Simulation summary

Q: What does r²SCAN give for ZrTaSi (space group I4/mmm)?
A: The net magnetic moment is 0.00 μB per atom.

Q: What does isotropic Eliashberg theory in r²SCAN give for KBa₂Nb₃O₉ (space group P-3m1)?
A: The superconducting temperature by isotropic Eliashberg theory in r2SCAN, with any correction for spin-orbit coupling is 0.0 K.

Q: What does r²SCAN+rVV10 give for Th4Si3S (space group I4/mmm)?
A: The spin polarisation of the current, negative for the minority spin is 0.00 %, the root-mean-square Fermi velocity is 5.34 10⁵ m/s, the lowest plasma frequency of any direction is 2.94 eV, the resistivity times mean free path is 24.0 10⁻¹⁶ Ω m², the resistivity times mean free path, along the best axis is 21.6 10⁻¹⁶ Ω m² and the resistivity times mean free path, along the worst axis is 30.7 10⁻¹⁶ Ω m².

Task: estimate the Boltzmann equation in r²SCAN result for Bi2Ge3O9 (space group P63/m).
Answer: share of the lattice thermal conductivity that is tunnelling between modes at 300 K by the Boltzmann equation in r2SCAN 34.98 %, ratio of the best direction's lattice thermal conductivity to the worst's at 300 K by the Boltzmann equation in r2SCAN 1.06, lattice thermal conductivity in its worst direction at 300 K by the Boltzmann equation in r2SCAN 0.94 W/(m K), mean width of the phonons, as a share of their frequency, at 300 K by the Boltzmann equation in r2SCAN 6.63 % and mean lattice thermal conductivity at 300 K by the Boltzmann equation in r2SCAN 0.97 W/(m K)

Q: What does r²SCAN+rVV10 give for LaAl (space group Cmcm)?
A: The volume is 26.2 Å³ per atom.

Task: estimate the r²SCAN result for HfZrFe₄(100) (space group F-43m).
Answer: surface energy 2.62 J/m²

Task: estimate the r²SCAN+rVV10 result for the (021) surface of Y3AuO (space group Pnma).
Answer: surface energy 1.50 J/m²

Task: estimate the r²SCAN result for Rh3Cu (space group I4/mmm).
Answer: net magnetic moment 0.00 μB per atom

Q: What does r²SCAN give for Mg₃SnO (space group Pm-3m)?
A: The shear modulus is 54 GPa and the Young's modulus is 132 GPa.

Task: estimate the r²SCAN result for Tb5SnTe5 (space group C2/m).
Answer: plasma energy in r2SCAN 2.68 eV, resistivity at 300 K of a square wire 8 nm wide in r2SCAN 57.0 μΩ cm, phonon-limited resistivity at 77 K by Ziman's formula in r2SCAN 6.94 μΩ cm, Drude lifetime of the electrons at 300 K in r2SCAN 19.3 fs, rise of the phonon-limited resistivity with temperature at 300 K in r2SCAN 0.347 % per K and ratio of the highest to the lowest resistivity by direction in r2SCAN 1.32

Q: What does r²SCAN+rVV10 give for the (201) surface of Li2SrBr4 (space group C2/m)?
A: The surface energy is 0.25 J/m².

Task: estimate the r²SCAN result for Sc₄Ag₃Ga (space group P4/mmm).
Answer: density 6.07 g/cm³, energy above competing phases 18 meV/atom, cohesive energy 3.81 eV/atom and states at Fermi level 0.69 per eV per atom

Q: What does r²SCAN give for the (10-1) surface of MoGeAs (space group C2/m)?
A: The work function is 4.69 eV.

Q: What does isotropic Eliashberg theory in r²SCAN give for Sc₂Cu₅Ga₃ (space group R-3m) (spin-orbit: if heavy)?
A: The superconducting temperature by isotropic Eliashberg theory in r2SCAN, with any correction for spin-orbit coupling is 0.4 K.

Q: What does r²SCAN give for Ta₃W₂Os (space group P-3m1)?
A: The density is 18.50 g/cm³, the energy above competing phases is 4 meV/atom, the cohesive energy is 8.23 eV/atom and the states at Fermi level is 0.38 per eV per atom.

Q: What does r²SCAN+U give for InRhF₆ (space group R-3)?
A: The volume is 13.1 Å³ per atom.

Q: What does r²SCAN, of the electrons alone, at long wavelengths give for ZnAl₂GeN₄ (space group Pmn2₁)?
A: The birefringence is 0.030 and the refractive index is 2.189.

Task: estimate the Boltzmann equation in r²SCAN, with Ba's mass set to 24 result for Ruddlesden-Popper barium orthostannate (space group I4/mmm) (temperature: 300, mass of: Ba, mass: 24.0).
Answer: share of the lattice thermal conductivity that is tunnelling between modes at 300 K by the Boltzmann equation in r2SCAN, with one element's mass changed 3.76 %, share of the heat-carrying phonons' scattering that is by four-phonon collisions at 300 K by the Boltzmann equation in r2SCAN, with one element's mass changed 8.8 %, free path beyond which half of the heat is carried at 300 K by the Boltzmann equation in r2SCAN, with one element's mass changed 32.1 nm, lattice thermal conductivity along a at 300 K by the Boltzmann equation in r2SCAN, with one element's mass changed 9.82 W/(m K), lattice thermal conductivity along b at 300 K by the Boltzmann equation in r2SCAN, with one element's mass changed 9.82 W/(m K) and lattice thermal conductivity along c at 300 K by the Boltzmann equation in r2SCAN, with one element's mass changed 6.41 W/(m K)

Q: What does a calculation of effective masses (r²SCAN on HSE06's structure, without spin-orbit coupling) give for AlN (space group F-43m)?
A: The density-of-states mass of the electrons is 0.80 mₑ, the density-of-states mass of the holes is 8.55 mₑ, the mean hole mass is 1.38 mₑ, the electron mass in the lightest direction is 0.38 mₑ, the electron mass in the heaviest direction is 0.38 mₑ and the distance from the electrons' edge to the other spin's is 0.00 eV.

Task: estimate the r²SCAN result for Mn₈Ge (space group Fmmm).
Answer: bulk modulus 81 GPa

Q: What does r²SCAN give for the (100) surface of MnIr8 (space group I4/mmm)?
A: The surface energy is 2.90 J/m².

Task: estimate the r²SCAN, harmonic result for full-Heusler Fe₂TiSi.
Answer: lowest optical phonon at Γ (negative if imaginary) by r2SCAN 314 cm⁻¹, highest phonon at Γ without the LO shift by r2SCAN 354 cm⁻¹, lowest phonon among the waves that double the cell (negative if imaginary) by r2SCAN 207 cm⁻¹, most imaginary phonon (negative, or 0 if there is none) by r2SCAN 0 cm⁻¹, top of the phonon spectrum by r2SCAN 470 cm⁻¹ and mean phonon frequency by r2SCAN 298 cm⁻¹

Q: What does the Boltzmann equation for a metal (r²SCAN, scaled by Ziman's formula, with PBEsol's spin-orbit correction) give for PtGa (space group P213)?
A: The phonon-limited resistivity at 77 K by Ziman's formula in r2SCAN, with any correction for spin-orbit coupling is 6.72 μΩ cm.

Q: What does r²SCAN give for Dy₂CO(24-1) (space group C2/c)?
A: The work function is 2.96 eV.